formula & space group & system & functional & remark & result \\
\hline
LaAlTa$_2$O$_8$ & No. 8 & neutral missing Ta atom (site 2 of 2), 48-atom simulation cell, with respect to the elemental phases & LDA & doubtful: it includes the strain energy of another functional's geometry & energy of formation 14.29 eV \\
paolovite (Pd$_2$Sn) & - & (010) surface, d$_{slab}$ = 8.7 Å & BLYP & - & work function φ 4.12 eV \\
NbAsO$_5$(100) surface & No. 85 & d$_{slab}$ = 13.2 Å & PBEsol & - & calculated bandgap energy 2.39 eV \\
VMo$_4$(010) surface & No. 12 & d$_{slab}$ = 8.7 Å & r2SCAN+SOC & doubtful: it includes the strain energy of another functional's geometry & specific surface energy 3.05 J m-2 \\
Mg$_2$CdSe$_3$ & No. 9 & As replacing Se (site 3 of 3), As doping level: 16.7% & AK13 & doubtful & net spin magnetic moment per cell 1 Bohr magnetons; maximum spin magnetic moment on a single atom 0.338 Bohr magnetons \\
Ag$_2$SnSTe$_2$(100) surface & No. 36 & d$_{slab}$ = 6.6 Å & PBEsol & - & ionization energy 5.26 eV \\
ordered Hf$_{0.5}$Zr$_{3.5}$V$_3$Fe$_3$W$_2$ & No. 160 & - & r²SCAN & - & D$_{calc}$ 9.288 g/cc; mean NN distance 2.714 Å; unit-cell parameter a 5.164 Å; c 50.93 Å; average nearest-neighbor distance around Zr (CN = 16) 3.070 Å; average nearest-neighbor distance around Hf (CN = 16) 3.055 Å \\
FePd$_2$Ni$_6$(001) surface & No. 12 & d$_{slab}$ = 10.8 Å & r²SCAN & - & work function φ 4.71 eV \\
Hg$_2$ZnSTe$_2$(100) surface & No. 119 & d$_{slab}$ = 10.9 Å & r²SCAN & - & ionization energy 5.22 eV \\
WCo$_2$Pt & No. 123 & - & r²SCAN & - & volume per atom 12.7 A^3/atom \\
Ti$_5$Co$_4$Cu(101) surface & No. 123 & d$_{slab}$ = 11.5 Å & r²SCAN & doubtful & mean NN distance 2.531 Å; distance between the top and bottom atomic planes of the slab 11.04 Å; minimum distance between any two atoms 2.411 Å \\
Na$_2$ThP$_2$(10$\bar{1}$1) surface & No. 164 & d$_{slab}$ = 10.1 Å & HSE06 & - & mean NN distance 2.837 Å; distance between the top and bottom atomic planes of the slab 9.162 Å; minimum distance between any two atoms 2.801 Å \\
Ta$_2$CrMn$_3$ & No. 166 & - & r²SCAN & doubtful & unit-cell parameter a 4.969 Å; c 11.66 Å \\
YSc$_3$C$_2$S$_2$ & No. 156 & neutral C interstitial, 32-atom simulation cell, with respect to the elemental phases & SevenNet-0+D3(BJ) (machine-learned potential) & - & energy of formation 1.01 eV \\
La$_5$PtZn$_4$(110) surface & No. 123 & d$_{slab}$ = 7.8 Å & PET-OMAD-S (machine-learned potential) & doubtful: the cells may differ in a second way, such as a distortion that only some of them made, so their differences needn't come from the stated change & specific surface energy 0.73 J m-2 \\
SrHf2N3 & Immm & neutral Sr vacancy, 30-atom cell, from the pure elements & PBEsol & - & energy of formation 1.97 eV \\
TiNbCo$_4$Ag$_2$ & No. 115 & neutral missing Ti atom, 32 atoms per supercell & PBEsol & - & mean outward relaxation of the nearest neighbours around the defect -0.007 Å; maximum host-atom displacement 0.146 Å \\
Mn$_4$Co$_8$PbSb$_3$ & No. 221 & - & r²SCAN & - & D$_{calc}$ 9.742 g/cc; mean NN distance 2.570 Å; unit-cell parameter a 5.994 Å; average nearest-neighbor distance around Pb (CN = 8) 2.646 Å; average nearest-neighbor distance around Sb (CN = 8) 2.579 Å \\
In$_3$Ga$_3$PSb$_5$ & No. 8 & - & HSE06 & - & calculated widest gap in the density of states around E$_F$ 0.464 eV; calculated energy of the lowest unoccupied state relative to the highest occupied state 0.464 eV \\
TiTa$_3$O$_6$ & No. 148 & neutral Ta interstitial, 40 atoms per supercell & r2SCAN+D3(BJ) & - & net spin magnetic moment per cell 1 Bohr magnetons; maximum spin magnetic moment on a single atom 0.473 Bohr magnetons \\
Cs$_3$TlK$_4$S$_4$ & No. 6 & - & HSE06 & doubtful: it includes the strain energy of another functional's geometry & energy relative to the composition-weighted average of CsKS and TlKS in their Pnma forms 21.04 meV per atom \\
Mg$_4$La$_2$IrRh(010) surface & No. 38 & d$_{slab}$ = 6.2 Å & HSE06 & - & calculated bandgap energy 0.00 eV \\
TaAl$_2$ & No. 62 & Mn replacing Ta, 1 out of 8 & r2SCAN+rVV10 & - & density of states N(E) averaged over approximately E$_F$ ± 0.4 eV 0.350 states/eV per atom; degree of spin polarisation around E$_F$ -4.23 %; net spin magnetic moment per cell 3.339 Bohr magnetons; maximum spin magnetic moment on a single atom 3.357 Bohr magnetons \\
K$_2$CdGeSe$_4$(001) surface & No. 121 & d$_{slab}$ = 16.9 Å & LDA & - & work function φ 5.30 eV \\
KScTi$_2$O$_6$(001) surface & No. 15 & d$_{slab}$ = 8.8 Å & r2SCAN+D3(BJ)-ATM & - & electron affinity χ 2.35 eV \\
BeTl$_2$SiTe$_4$ & No. 121 & - & PBEsol & - & isotropic shear modulus μ (Hill approximation) 16.37 GPa; Hill-averaged Young's modulus 41.61 GPa; C$_{11}$ 43.92 GPa; C$_{12}$ 20.56 GPa; C$_{13}$ 18.39 GPa \\
MgVO$_3$ & No. 63 & Mo replacing Mg, Mo doping level: 16.7% & r²SCAN & - & unit-cell parameter a 5.279 Å; cell length b 10.13 Å; c 5.270 Å; average distance from the dopant site to its 5 nearest neighbors 2.024 Å; lattice volume change on a per-atom basis 1.671 % \\
CaMgMo$_2$O$_8$ & No. 89 & - & r²SCAN & doubtful: the cell and its end members may not have kept one structure & energy relative to the composition-weighted average of CaMoO$_4$ and MgMoO$_4$ in their P4/nbm forms 21.93 meV per atom \\
In$_4$Ga$_3$PAs$_6$ & No. 1 & neutral missing In atom (site 1 of 4), 28-atom simulation cell, with respect to the elemental phases & MACE-MPA-0 (machine-learned potential) & - & energy of formation 2.41 eV \\
ordered CdS$_{0.4}$Se$_{0.2}$Te$_{0.4}$ & No. 8 & neutral missing S atom (site 1 of 2), 30-atom simulation cell, with respect to the elemental phases & r²SCAN & - & energy of formation 3.07 eV \\
Pt$_5$In(010) surface & No. 12 & d$_{slab}$ = 8.5 Å & PBEsol & - & specific surface energy 2.20 J m-2 \\
WCo & No. 194 & Ni replacing Co, 1 out of 18 & HSE06 & - & ΔE$_{sub}$ -0.39 eV \\